Calculated properties

Crystal  Space group  Method  ρ [g/cc]  Mean NN distance [Å]  a-axis lattice constant [Å]  Unit-cell parameter c [Å]  avg. NN distance at the Ni site (11 neighbors) [Å]
Mg6NiGa2  P-62m  r2SCAN  3.413  2.758  7.704  3.255  2.792